First-principles data

U2RuGa8 (space group P4/mmm) / r²SCAN / ΔE_f: -0.43 eV per atom
Ga2 N1 V3 (space group P4_132) / r²SCAN / ΔE_f: -0.69 eV per atom